First-principles data

the reaction AlH2(Cp)* → AlH(Cp)* + H* on Al-terminated θ-CuAl2(001) was studied in RPBE//rev-vdW-DF2 (remark: the saddle is mainly another motion than the bond's breaking), where its reaction barrier measured from the adsorbed reactant equals 0.73 eV and its E_TS − E(gas-phase reactant) equals -0.37 eV. the (42-61) twin grain boundary in WC-structure MoP was studied in DFT (PBEsol) (remark: not checked against measurements), where its W_sep equals 3.57 J m⁻². Within DFT-LDA, wurtzite ZnO with Cd on 16.7% of the cation sites (stress-free, one quasi-random Zn40Cd8O48 cell) (remark: not checked against measurements; the gap is narrow, which makes responses unsure) is found to have a static relative permittivity ε_r normal to c at constant strain of 10.52 and a low-frequency dielectric constant for E ∥ c, clamped cell of 11.18. An O atom (bonded to 1 In, 1 Ga and 1 Zn; 3.66 Å from the defect) at an O vacancy holding one H (charge -1; as H on metal; the missing O was bonded to 1 In and 2 Ga; nearest metals Ga at 1.8 Å, Ga at 2.0 Å, Ga at 2.8 Å, In at 3.0 Å and Zn at 3.3 Å) in amorphous mixed oxide of indium, gallium and zinc in the atomic proportions 1:3:2 was studied in r2SCAN meta-GGA (remark: not checked against measurements; a learned potential made the glass; metals trap two of the electrons, and in HSE06 such forms are almost never as stable as charge +1; includes a lasting rearrangement of the glass; without the cell's charged background, about 0.2 eV higher per unit of positive charge; with the core hole its sign may differ), where its O 1s binding energy shift without final-state effects, relative to the O average in the defect-free film equals -0.20 eV and its initial-state chemical shift of the O 1s XPS binding energy from the same atom's defect-free value equals -0.21 eV. the surface reaction AlH(CH₃)₂I* → Al(CH₃)₂I* + H* on the Al-terminated γ-TiAl(110) surface was studied in harmonic transition-state theory on r2SCAN+rVV10//rev-vdW-DF2 (remark: the same calculation in rev-vdW-DF2 missed its lab check on barriers; an adsorbate has partly split; the slab's lower magnetic state isn't used; a reactant or product has no intact minimum), where its log₁₀ of the forward rate constant k_f (s⁻¹) at 200 °C equals 13.0, its log₁₀ of the forward rate constant k_f (s⁻¹) at 300 °C equals 13.1 and its log₁₀ of the forward rate constant k_f (s⁻¹) at 400 °C equals 13.1. the reaction Mo(cyclo[C(CH2CH2)CHCHCHCH])(EtCp)* → Mo(EtCp)* + cyclo[C(CH2CH2)CHCHCHCH]* on Mo(110) was studied in harmonic transition-state theory on RPBE//rev-vdW-DF2, where its log₁₀ of the forward rate constant k_f (s⁻¹) at 200 °C equals 12.1, its log₁₀ of the forward rate constant k_f (s⁻¹) at 300 °C equals 12.4, its log₁₀ of the forward rate constant k_f (s⁻¹) at 400 °C equals 12.6 and its 300 °C reverse rate constant per site at unit coverages, log10(k/s⁻¹) equals 11.9. Within r2SCAN+rVV10, 1H-WSe₂ monolayer, free-standing, with one top-side Se point vacancy and one Li atom (remark: not checked against measurements; the path crosses beside the opening) is found to have a penetration barrier from above, relative to the landing site of 3.83 eV and an E_b(bottom→top) through the sheet, referenced to the landing site of 3.38 eV. Within r2SCAN+rVV10, SiH2(NHtBu)2 adsorbed on β-Si3N4(0001) with 6.0 OH and 6.0 NH per nm² (coverage 0.67 per nm², intact) (remark: not checked against measurements; the surface is metastable, as it has a lower form) is found to have an adsorption energy, defined as E(adsorbate/surface) − E(surface) − E(free adsorbate) of -0.91 eV.